Computed values

- ScRhAu₂ in P4/mmm: TM E_form -0.7 eV/atom
- Zn₂Cd₄Te₅Se in Cm: PET-MAD-S 1.6 (machine-learned potential) E_form -0.6 eV/atom
- Zr₂NiIn in P4/mmm: optB86b-vdW E_form -0.3 eV/atom
- NiGe in P2₁3: DFT-r2SCAN E_form -0.1 eV/atom
- CsIrS₂ in P-3m1: DFT-HSE06 E_form -0.8 eV/atom
- CaFeOSe in P2₁: DFT-r2SCAN E_form -1.8 eV/atom
- Ba₂MnZn₂As₂O₂ in I4/mmm: DFT-HSE06 E_form -1.5 eV/atom
- RaPdCl6 in R-3m: optB86b-vdW E_form -1.4 eV/atom